Simulation summary

1. CeAuGa (Imm2): DFT-r2SCAN crystal density 10.02 g/cm3, cohesive energy (E_coh) 4.27 eV per atom, total DOS at the Fermi energy 0.47 per eV per atom